{"compound": "Sr–Mo pair (neutral atoms, isolated)", "system": "lowest state found, E(AB) − E(A) − E(B)", "method": "scalar-relativistic PBE0", "remark": "not checked against measurements; the basis may hold a barely bound electron too tightly", "pair interaction energy at an interatomic distance of 0.35 Å [eV]": 6574.6}
{"compound": "Tc–W pair (neutral atoms, isolated)", "system": "lowest state found, E(AB) − E(A) − E(B)", "method": "scalar-relativistic r2SCAN", "remark": "not checked against measurements; r2SCAN's free Tc atom has a configuration that isn't the lowest in CCSD(T); lacks spin-orbit coupling, which matters here", "pair interaction energy at an interatomic distance of 1.1 Å [eV]": 127.3, "pair interaction energy at an interatomic distance of 1.2 Å [eV]": 74.33, "pair interaction energy at an interatomic distance of 1.3 Å [eV]": 41.89, "pair interaction energy at an interatomic distance of 1.4 Å [eV]": 22.10, "pair interaction energy at an interatomic distance of 1.5 Å [eV]": 10.20, "pair interaction energy at an interatomic distance of 1.6 Å [eV]": 3.254}
{"compound": "Na–Ti pair (neutral atoms, isolated)", "system": "lowest state found, E(AB) − E(A) − E(B)", "method": "scalar-relativistic ωB97M-V", "remark": "not checked against measurements", "pair interaction energy at an interatomic distance of 0.9 Å [eV]": 86.41, "pair interaction energy at an interatomic distance of 1 Å [eV]": 59.26, "pair interaction energy at an interatomic distance of 1.1 Å [eV]": 39.75, "pair interaction energy at an interatomic distance of 1.2 Å [eV]": 26.48, "pair interaction energy at an interatomic distance of 1.3 Å [eV]": 17.54, "pair interaction energy at an interatomic distance of 1.4 Å [eV]": 11.65}
{"compound": "Sc–Ni pair (neutral atoms, isolated)", "system": "lowest state found, E(AB) − E(A) − E(B)", "method": "scalar-relativistic LDA", "remark": "not checked against measurements", "pair interaction energy at an interatomic distance of 1.1 Å [eV]": 31.76, "pair interaction energy at an interatomic distance of 1.2 Å [eV]": 16.45, "pair interaction energy at an interatomic distance of 1.3 Å [eV]": 7.280, "pair interaction energy at an interatomic distance of 1.4 Å [eV]": 1.818, "pair interaction energy at an interatomic distance of 1.5 Å [eV]": -1.320, "pair interaction energy at an interatomic distance of 1.6 Å [eV]": -3.091}
{"compound": "an isolated pair of neutral Pt and Bi atoms", "system": "lowest electronic state found, relative to the separate atoms", "method": "scalar-relativistic CCSD(T)", "remark": "not checked against measurements; lacks spin-orbit coupling, which matters here", "pair interaction energy at an interatomic distance of 2 Å [eV]": 0.497, "pair interaction energy at an interatomic distance of 2.2 Å [eV]": -2.259, "pair interaction energy at an interatomic distance of 2.4 Å [eV]": -2.899}
{"compound": "an isolated pair of neutral Fe and Tc atoms", "system": "lowest electronic state found, relative to the separate atoms", "method": "scalar-relativistic r2SCAN", "remark": "not checked against measurements", "pair interaction energy at an interatomic distance of 0.6 Å [eV]": 987.9, "pair interaction energy at an interatomic distance of 0.7 Å [eV]": 530.3, "pair interaction energy at an interatomic distance of 0.8 Å [eV]": 293.8}
{"compound": "an isolated pair of neutral Fe and Ga atoms", "system": "lowest electronic state found, relative to the separate atoms", "method": "scalar-relativistic MP2", "remark": "not checked against measurements; less sure, as one determinant describes the pair poorly", "pair interaction energy at an interatomic distance of 1.6 Å [eV]": 6.761}
{"compound": "He–Ba pair (neutral atoms, isolated)", "system": "lowest state found, E(AB) − E(A) − E(B)", "method": "scalar-relativistic ωB97M-V", "remark": "not checked against measurements", "pair interaction energy at an interatomic distance of 1.4 Å [eV]": 8.776, "pair interaction energy at an interatomic distance of 1.5 Å [eV]": 6.336, "pair interaction energy at an interatomic distance of 1.6 Å [eV]": 4.559, "pair interaction energy at an interatomic distance of 1.8 Å [eV]": 2.364, "pair interaction energy at an interatomic distance of 2 Å [eV]": 1.270, "pair interaction energy at an interatomic distance of 2.2 Å [eV]": 0.740}
{"compound": "Ti–Cd pair (neutral atoms, isolated)", "system": "lowest state found, E(AB) − E(A) − E(B)", "method": "scalar-relativistic MP2", "remark": "not checked against measurements", "pair interaction energy at an interatomic distance of 0.7 Å [eV]": 574.4, "pair interaction energy at an interatomic distance of 0.8 Å [eV]": 341.7, "pair interaction energy at an interatomic distance of 0.9 Å [eV]": 213.5, "pair interaction energy at an interatomic distance of 1 Å [eV]": 138.2, "pair interaction energy at an interatomic distance of 1.1 Å [eV]": 91.31, "pair interaction energy at an interatomic distance of 1.2 Å [eV]": 61.18}
{"compound": "an isolated pair of neutral He and As atoms", "system": "lowest electronic state found, relative to the separate atoms", "method": "scalar-relativistic PBE0", "remark": "not checked against measurements", "pair interaction energy at an interatomic distance of 0.07 Å [eV]": 8023.9, "pair interaction energy at an interatomic distance of 0.1 Å [eV]": 4704.3, "pair interaction energy at an interatomic distance of 0.125 Å [eV]": 3282.5, "pair interaction energy at an interatomic distance of 0.15 Å [eV]": 2391.0, "pair interaction energy at an interatomic distance of 0.2 Å [eV]": 1368.5, "pair interaction energy at an interatomic distance of 0.25 Å [eV]": 843.3}
{"compound": "Zn–Bi pair (neutral atoms, isolated)", "system": "lowest state found, E(AB) − E(A) − E(B)", "method": "scalar-relativistic Hartree-Fock", "remark": "not checked against measurements", "pair interaction energy at an interatomic distance of 0.35 Å [eV]": 8678.1, "pair interaction energy at an interatomic distance of 0.4 Å [eV]": 5981.9, "pair interaction energy at an interatomic distance of 0.45 Å [eV]": 4240.7, "pair interaction energy at an interatomic distance of 0.5 Å [eV]": 3038.5, "pair interaction energy at an interatomic distance of 0.6 Å [eV]": 1606.0, "pair interaction energy at an interatomic distance of 0.7 Å [eV]": 911.3}
{"compound": "Ag–Hg pair (neutral atoms, isolated)", "system": "lowest state found, E(AB) − E(A) − E(B)", "method": "scalar-relativistic ωB97M-V", "remark": "not checked against measurements", "pair interaction energy at an interatomic distance of 2.6 Å [eV]": -0.190}
{"compound": "isolated neutral He–He diatomic system", "system": "lowest state found, E(AB) − E(A) − E(B)", "method": "scalar-relativistic CCSD(T)", "remark": "the same calculation in r2SCAN missed its lab check on noble gases' repulsion below 80 eV", "pair interaction energy at an interatomic distance of 0.05 Å [eV]": 923.4, "pair interaction energy at an interatomic distance of 0.07 Å [eV]": 602.9, "pair interaction energy at an interatomic distance of 0.1 Å [eV]": 370.1, "pair interaction energy at an interatomic distance of 0.125 Å [eV]": 266.8, "pair interaction energy at an interatomic distance of 0.15 Å [eV]": 201.6, "pair interaction energy at an interatomic distance of 0.2 Å [eV]": 127.1}
{"compound": "Ge–Xe pair (neutral atoms, isolated)", "system": "lowest state found, E(AB) − E(A) − E(B)", "method": "scalar-relativistic CCSD(T)", "remark": "not checked against measurements", "pair interaction energy at an interatomic distance of 0.7 Å [eV]": 840.6, "pair interaction energy at an interatomic distance of 0.8 Å [eV]": 512.4, "pair interaction energy at an interatomic distance of 0.9 Å [eV]": 316.3, "pair interaction energy at an interatomic distance of 1 Å [eV]": 201.9, "pair interaction energy at an interatomic distance of 1.1 Å [eV]": 133.8, "pair interaction energy at an interatomic distance of 1.2 Å [eV]": 91.10}
{"compound": "an isolated pair of neutral He and B atoms", "system": "lowest electronic state found, relative to the separate atoms", "method": "scalar-relativistic CCSD(T)", "remark": "not checked against measurements", "pair interaction energy at an interatomic distance of 0.25 Å [eV]": 217.4, "pair interaction energy at an interatomic distance of 0.3 Å [eV]": 153.4, "pair interaction energy at an interatomic distance of 0.35 Å [eV]": 110.2, "pair interaction energy at an interatomic distance of 0.4 Å [eV]": 80.05, "pair interaction energy at an interatomic distance of 0.45 Å [eV]": 58.71, "pair interaction energy at an interatomic distance of 0.5 Å [eV]": 43.34}
{"compound": "Ir–Pt pair (neutral atoms, isolated)", "system": "lowest state found, E(AB) − E(A) − E(B)", "method": "scalar-relativistic MP2", "remark": "not checked against measurements; lacks spin-orbit coupling, which matters here", "pair interaction energy at an interatomic distance of 1.1 Å [eV]": 194.2, "pair interaction energy at an interatomic distance of 1.2 Å [eV]": 119.1, "pair interaction energy at an interatomic distance of 1.3 Å [eV]": 72.70, "pair interaction energy at an interatomic distance of 1.4 Å [eV]": 43.65, "pair interaction energy at an interatomic distance of 1.5 Å [eV]": 25.03}
{"compound": "Mg–Sc pair (neutral atoms, isolated)", "system": "lowest state found, E(AB) − E(A) − E(B)", "method": "scalar-relativistic CCSD(T)", "remark": "not checked against measurements", "pair interaction energy at an interatomic distance of 0.45 Å [eV]": 815.0, "pair interaction energy at an interatomic distance of 0.5 Å [eV]": 597.5, "pair interaction energy at an interatomic distance of 0.6 Å [eV]": 344.6, "pair interaction energy at an interatomic distance of 0.7 Å [eV]": 217.4, "pair interaction energy at an interatomic distance of 0.8 Å [eV]": 147.5, "pair interaction energy at an interatomic distance of 0.9 Å [eV]": 103.7}
{"compound": "an isolated pair of neutral H and Na atoms", "system": "lowest electronic state found, relative to the separate atoms", "method": "scalar-relativistic PBE0", "remark": "not checked against measurements", "pair interaction energy at an interatomic distance of 0.6 Å [eV]": 20.98, "pair interaction energy at an interatomic distance of 0.7 Å [eV]": 14.26, "pair interaction energy at an interatomic distance of 0.8 Å [eV]": 9.829, "pair interaction energy at an interatomic distance of 0.9 Å [eV]": 6.582, "pair interaction energy at an interatomic distance of 1 Å [eV]": 4.124, "pair interaction energy at an interatomic distance of 1.1 Å [eV]": 2.278}
{"compound": "Sc–Cr pair (neutral atoms, isolated)", "system": "lowest state found, E(AB) − E(A) − E(B)", "method": "scalar-relativistic LDA", "remark": "not checked against measurements", "pair interaction energy at an interatomic distance of 1.1 Å [eV]": 33.18, "pair interaction energy at an interatomic distance of 1.2 Å [eV]": 18.35, "pair interaction energy at an interatomic distance of 1.3 Å [eV]": 9.178, "pair interaction energy at an interatomic distance of 1.4 Å [eV]": 3.761, "pair interaction energy at an interatomic distance of 1.5 Å [eV]": 0.407, "pair interaction energy at an interatomic distance of 1.6 Å [eV]": -1.329}
{"compound": "Si–P pair (neutral atoms, isolated)", "system": "lowest state found, E(AB) − E(A) − E(B)", "method": "scalar-relativistic MP2", "remark": "not checked against measurements", "pair interaction energy at an interatomic distance of 0.125 Å [eV]": 10666.8, "pair interaction energy at an interatomic distance of 0.15 Å [eV]": 7831.3, "pair interaction energy at an interatomic distance of 0.2 Å [eV]": 4565.3, "pair interaction energy at an interatomic distance of 0.25 Å [eV]": 2868.0, "pair interaction energy at an interatomic distance of 0.3 Å [eV]": 1924.5, "pair interaction energy at an interatomic distance of 0.35 Å [eV]": 1370.5}
{"compound": "Li–Pb pair (neutral atoms, isolated)", "system": "lowest state found, E(AB) − E(A) − E(B)", "method": "scalar-relativistic MP2", "remark": "not checked against measurements; lacks spin-orbit coupling, which matters here", "pair interaction energy at an interatomic distance of 1.3 Å [eV]": 13.12, "pair interaction energy at an interatomic distance of 1.4 Å [eV]": 9.113, "pair interaction energy at an interatomic distance of 1.5 Å [eV]": 6.149, "pair interaction energy at an interatomic distance of 1.6 Å [eV]": 3.956, "pair interaction energy at an interatomic distance of 1.8 Å [eV]": 1.166, "pair interaction energy at an interatomic distance of 2 Å [eV]": -0.304}
{"compound": "an isolated pair of neutral C and Sr atoms", "system": "lowest electronic state found, relative to the separate atoms", "method": "scalar-relativistic LDA", "remark": "not checked against measurements", "pair interaction energy at an interatomic distance of 0.4 Å [eV]": 948.8, "pair interaction energy at an interatomic distance of 0.45 Å [eV]": 686.8, "pair interaction energy at an interatomic distance of 0.5 Å [eV]": 509.6, "pair interaction energy at an interatomic distance of 0.6 Å [eV]": 298.3, "pair interaction energy at an interatomic distance of 0.7 Å [eV]": 181.7, "pair interaction energy at an interatomic distance of 0.8 Å [eV]": 110.3}
{"compound": "an isolated pair of neutral Zr and Pb atoms", "system": "lowest electronic state found, relative to the separate atoms", "method": "scalar-relativistic CCSD(T)", "remark": "not checked against measurements; lacks spin-orbit coupling, which matters here; less sure, as one determinant describes the pair poorly", "pair interaction energy at an interatomic distance of 1.8 Å [eV]": 11.40, "pair interaction energy at an interatomic distance of 2.6 Å [eV]": -1.561}
{"compound": "B–Cl pair (neutral atoms, isolated)", "system": "lowest state found, E(AB) − E(A) − E(B)", "method": "scalar-relativistic r2SCAN", "remark": "not checked against measurements", "pair interaction energy at an interatomic distance of 0.3 Å [eV]": 922.3, "pair interaction energy at an interatomic distance of 0.35 Å [eV]": 641.5, "pair interaction energy at an interatomic distance of 0.4 Å [eV]": 457.9, "pair interaction energy at an interatomic distance of 0.45 Å [eV]": 335.8, "pair interaction energy at an interatomic distance of 0.5 Å [eV]": 253.2, "pair interaction energy at an interatomic distance of 0.6 Å [eV]": 155.4}